Simulation summary

1. Ba2SrCl6 [I4/mmm]: r²SCAN electronic permittivity 2.80
2. tetragonal LaRu2Si2 [I4/mmm, No. 139]: phonons alone in PBEsol, at 300 K mean free path of electrons at 300 K 10.5 nm
3. vanadium aluminium carbide MAX phase [P63/mmc, No. 194]: r²SCAN phonon-limited resistivity at 300 K along the best direction in r2SCAN 13.72 μΩ cm, ratio of the highest to the lowest resistivity by direction in r2SCAN 4.52, phonon-limited resistivity at 77 K by Ziman's formula 1.08 μΩ cm, rise of the phonon-limited resistivity with temperature at 300 K in r2SCAN 0.458 % per K, Drude lifetime of the electrons at 300 K in r2SCAN 15.6 fs, plasma energy in r2SCAN 4.11 eV
4. trigonal SrBi2O6 [P-31m, No. 162], temperature: 300: Boltzmann equation in PET-MAD, on a structure that the potential relaxed and DFT didn't share of the lattice thermal conductivity that is tunnelling between modes at 300 K by the Boltzmann equation in a learned potential 3 %, share of the heat-carrying phonons' scattering that is by four-phonon collisions at 300 K by the Boltzmann equation in a learned potential 6 %, free path beyond which half of the heat is carried at 300 K by the Boltzmann equation in a learned potential 36.9 nm
5. triclinic LuBi2ReO8 [P1, No. 1]: r²SCAN density 7.33 g/cm³, cohesive energy 5.26 eV/atom
6. trigonal Ti3CuC2 [P-3m1, No. 164]: r²SCAN net moment 0.00 μB per atom
7. orthorhombic Au2Cd [Immm, No. 71]: GGA-PBEsol volume 17.7 Å³ per atom
8. tetragonal Ru2AuAl3 [P4/mmm, No. 123]: r²SCAN density 9.47 g/cm³, energy above competing phases 9 meV/atom, cohesive energy 5.16 eV/atom, states at Fermi level 0.21 per eV per atom